Computed values

reaction Ru(acac)2(CO)2* + O* → Ru(acac)(CO)2* + CH3C(O)2CHC(CH3)O* on Ru(10-11), acac: acetylacetonate / optB88-vdW//rev-vdW-DF2 (remark: the same calculation in rev-vdW-DF2 missed its lab check; the saddle is only one stage's, and another may be higher; the barrier may be far too high, as the path may not begin at the reactant's lowest pose; DFT didn't follow the whole path) / activation barrier from the separately adsorbed reactants 1.81 eV
the reaction N2H4* + Br* → NH2NH* + HBr* on Mo(321) precovered with 6.3 Br per nm², 1.11 nm² cell / r2SCAN+rVV10//rev-vdW-DF2 (remark: the same calculation in rev-vdW-DF2 missed its lab check on clean surfaces' barriers; the layer rearranges into a higher form than its reference, and a lower one may exist) / activation barrier from the separately adsorbed reactants 1.91 eV / reverse activation barrier from the separately adsorbed products 0.56 eV
reaction Ti(N(CH3)2)* + H* → Ti* + HN(CH3)2* on Si/Ti-terminated Ti5Si3(0001) / r2SCAN+rVV10//rev-vdW-DF2 (remark: the same calculation in rev-vdW-DF2 missed its lab check; run without spin, with rev-vdW-DF2's change with spin added; the program warned about an electronic state; the saddle is only one stage's, and another may be higher; DFT didn't follow the whole path) / activation barrier from the separately adsorbed reactants 2.08 eV
the reaction Ti(CH3)2Cp2* + H* → Ti(CH3)Cp2* + CH4* on Si-terminated C54-TiSi2(111) precovered with 13.2 H per nm², 1.82 nm² cell / r2SCAN+rVV10//rev-vdW-DF2 (remark: the same calculation in rev-vdW-DF2 missed its lab check on clean surfaces' barriers; the surface itself rearranges; the layer rearranges into a lower form than its reference; the layer has a lower arrangement that the search missed; the search may have missed a lower arrangement of the layer; may include a further rebuilding of the surface; only an estimate, as no saddle converged) / activation barrier from the separately adsorbed reactants 1.08 eV
the reaction NiCp(NO)* + H* → Ni(NO)* + CpH* on Al-terminated Ni2Al3(10-11) / r2SCAN+rVV10//rev-vdW-DF2 (remark: the same calculation in rev-vdW-DF2 missed its lab check; probably too high; only an estimate, as no saddle converged) / activation barrier from the separately adsorbed reactants 2.48 eV
reaction Rh(EtCp)(CO)2* + O* → Rh(EtCp)(CO)* + CO2* on Rh(111) precovered with 7.6 O per nm², slab area 1.57 × 10⁻¹⁴ cm² per cell / rev-vdW-DF2 (remark: this method missed its lab check on clean surfaces' barriers; the layer rearranges into a higher form than its reference, and a lower one may exist; the layer has a lower arrangement that the search missed; the search may have missed a lower arrangement of the layer) / activation barrier from the separately adsorbed reactants 0.96 eV
surface step AlH(CH₃)₂F* + RuF₄* → Ru(CH₃)F₄* + AlH(CH₃)F* on the Al/Ru-terminated (110) face of RuAl / rev-vdW-DF2 (remark: this method missed its lab check; only an estimate, as no saddle converged) / activation barrier from the separately adsorbed reactants 1.07 eV
reaction Al(C₂H₅)₂* + Ti(CH₃)Cl₃* → Al(C₂H₅)₂Cl* + Ti(CH₃)Cl₂* on the Al-terminated Al₃Ti(110) surface / optB88-vdW//rev-vdW-DF2 (remark: the same calculation in rev-vdW-DF2 missed its lab check; further bonds break past the saddle) / activation barrier from the separately adsorbed reactants 0.52 eV
reaction HfCp2* + H* → Hf(Cp)* + CpH* on Si-terminated HfSi(210) (axes b < c < a) / r2SCAN+rVV10//rev-vdW-DF2 (remark: the same calculation in rev-vdW-DF2 missed its lab check; the saddle is only one stage's, and another may be higher; a lower path, on which other bonds change too, may exist; DFT didn't follow the whole path) / activation barrier from the separately adsorbed reactants 1.49 eV
the reaction Si2H6* + Cl* → SiH3SiH2* + HCl* on Co/Si-terminated CoSi(100) precovered with 8.5 Cl per nm², 1.17 nm² cell / rev-vdW-DF2 (remark: this method missed its lab check on clean surfaces' barriers; the surface itself rearranges; it may split as it lands; the layer rearranges into a higher form than its reference, and a lower one may exist) / activation barrier from the separately adsorbed reactants 1.58 eV
reaction ZrCp2Cl2* + H* → ZrCp2Cl* + HCl* on Si-terminated ZrSi2(021) (axes c < a < b) / RPBE//rev-vdW-DF2 (remark: a lower path, on which other bonds change too, may exist; the barrier may be far too high, as the path may not begin at the reactant's lowest pose) / activation barrier from the separately adsorbed reactants 1.68 eV
reaction Ni(Me-amd)* + H* → Ni* + HMe-amd* on Al-terminated NiAl(100), HMe-amd: N,N'-dimethylacetamidine, Me-amd: N,N'-dimethylacetamidinate / rev-vdW-DF2 (remark: this method missed its lab check) / activation barrier from the separately adsorbed reactants 1.41 eV
elementary step NbBr₅(ads) + H(ads) → NbBr₄(ads) + HBr(ads) on Si-terminated NbSi₂(101̄2) at a precoverage of 9.8 H nm⁻², slab area 1.53 × 10⁻¹⁴ cm² per cell / r2SCAN+rVV10//rev-vdW-DF2 (remark: the same calculation in rev-vdW-DF2 missed its lab check on clean surfaces' barriers; the surface itself rearranges; the layer rearranges into a higher form than its reference, and a lower one may exist; it may split as it lands; the barrier may be too high, as the path starts above the reactants' lowest state; the saddle has no imaginary mode on a rigid slab) / activation barrier from the separately adsorbed reactants 1.82 eV
reaction ScCp2* + H* → Sc(Cp)* + CpH* on Sc/Si-terminated ScSi(010) (axes c < a < b) / r2SCAN+rVV10//rev-vdW-DF2 (remark: the same calculation in rev-vdW-DF2 missed its lab check; the path's real top is probably higher; only an estimate, as no saddle converged) / activation barrier from the separately adsorbed reactants 2.57 eV
the reaction Al(CH3CH(CH2)CH3)2* + CuCl* → Al(CH3CH(CH2)CH3)2Cl* + Cu* on Al/Cu-terminated η2-CuAl(001) (axes b < c < a) / rev-vdW-DF2 (remark: this method missed its lab check) / activation barrier from the separately adsorbed reactants 0.32 eV
step in which adsorbed W(CH₃)Br₄ and adsorbed H react to give adsorbed WBr₄ and adsorbed CH₄ on W(110) / RPBE//rev-vdW-DF2 (remark: the barrier may be far too high, as the path may not begin at the reactant's lowest pose; the path's real top is probably higher; only an estimate, as no saddle converged) / activation barrier from the separately adsorbed reactants 0.81 eV